Calculated properties

a-InGaZnO4 obtained at a quenching rate of 3 K ps⁻¹, O atom (neighbours Ga at 1.84 Å (which has 4 O), Zn at 1.94 Å (4 O), In at 2.14 Å (6 O); 3.08 Å from the defect) at an O vacancy (charge +2; the missing O was bonded to 1 Ga and 2 Zn; nearest metals Ga at 2.0 Å, Zn at 2.1 Å, Zn at 2.7 Å, Ga at 3.1 Å and Ga at 3.1 Å), spectral broadening 1 eV, measured ZnO peak used as the energy calibration standard
functional: LAK with a full core hole on r2SCAN geometries
remark: such values missed their lab check; a learned potential made the glass; the structure isn't a minimum in HSE06; includes a lasting rearrangement of the glass
rising-edge energy at 0.25 Mb in the O K-edge absorption spectrum: 531.98 eV
O K-edge XAS intensity-weighted average energy (IWAE, 528–548 eV): 538.43 eV
1st peak energy in O K-XANES (of 2 peaks): 534.5 eV
O K-edge NEXAFS peak energy (2nd peak out of 2): 543.2 eV

amorphous oxide with a metal composition of In:Ga:Zn = 2:1:2, mean spectrum of 8 random O atoms, undefected host, quenched structure no. 4, broadening width 1 eV, energies corrected to reproduce the experimental peak in ZnO
functional: r2SCAN with a full core hole
remark: such values missed their lab check; a learned potential made the glass
rising-edge energy at 0.25 Mb in the O K-edge absorption spectrum: 531.79 eV
O K-edge XAS intensity-weighted average energy (IWAE, 528–548 eV): 538.42 eV
1st peak energy in O K-XANES (of 2 peaks): 534.3 eV
O K-edge NEXAFS peak energy (2nd peak out of 2): 537.9 eV